## Al8P3As5 (Cm), Cm order with 46% unlike pairs
GGA-PBE results
remark: doubtful
electron effective mass m*: 0.33 mₑ